Simulation summary

Q: What does rev-vdW-DF2 give for the reaction HCOOH* → HCOO* + H* on Mo(321) precovered with 3.0 (CH3)3CN per nm² (1.67 nm² cell) (remark: this method missed its lab check on clean surfaces' barriers; the layer rearranges into a lower form than its reference; the layer has a lower arrangement that the search missed; counts from the reactant's rearranged layer; the search may have missed a lower arrangement of the layer)?
A: The barrier height from the adsorbed reactant to the transition state is 0.43 eV.